Simulation summary

According to LDA+U, Si2CO2 [I-4m2] (remark: doubtful) has a direction-averaged hole mass mh (harmonic mean) of 1.004 m_e.

At the r2SCAN level, tetragonal Ge₃Si [No. 115] (-2% biaxial strain in the (100) plane) shows a minimum optical phonon frequency ω_min at the Γ point (imaginary modes negative) of 90.54 1/cm.

According to r2SCAN, monoclinic Li₄Nb₃Mn₃Te₂O₁₆ [No. 8] (remark: not the ground state) has a largest atomic spin magnetic moment of 4.101 Bohr magnetons.

According to PBE, hexagonal ZrNiCu [No. 189] (+0.75% uniaxial strain along [1-100]) has an average transverse strain of -0.305 %.

At the PET-OMat-S (machine-learned potential) level, orthorhombic Ti₂CN [No. 59] (-0.8% uniaxial strain along [010]) shows a strain energy of 0.919 meV/atom and a σ_uniaxial (tensile > 0) of -3.817 GPa.

At the PBE level, trigonal TiMoCN [No. 156] (-1% uniaxial strain along [1-100]) shows a near-Fermi-level density of states (DOS, window half-width ≈ 0.2 eV) of 0.370 states/eV per atom, a strain energy of 1.537 meV/atom and a σ_uniaxial (tensile > 0) of -4.659 GPa.

At the r2SCAN level, cubic Al₃InN₄ [No. 221] (at 9 GPa) shows a me* of 0.37 m_e.

According to PBE, CaSrSn2O6 [I-42m] has a minimum optical phonon frequency ω_min at the Γ point (imaginary modes negative) of -141.6 1/cm.